Computed values

r2SCAN meta-GGA gives Bi2Fe2Mo2O13 (space group P312, No. 149) a density of 5.21 g/cm³ and a cohesive energy of 4.92 eV/atom.
r2SCAN meta-GGA gives Be2N2Zn (space group R-3m, No. 166) a density of 4.17 g/cm³, an energy above competing phases of 111 meV/atom and a cohesive energy of 4.44 eV/atom.
Measurements on BeF2 (amorphous) find a density of 1.986 g/cm³ (298 K). Measurements on BeF2 (phase not stated) find a cohesive energy of 5.13 eV per atom (heats of formation). r2SCAN meta-GGA gives β-quartz beryllium fluoride a density of 2.15 g/cm³, an energy above competing phases of 10 meV/atom and a cohesive energy of 5.34 eV/atom.
r²SCAN+rVV10 gives alpha-silver gallium oxide a density of 7.35 g/cm³ and a cohesive energy of 4.44 eV/atom.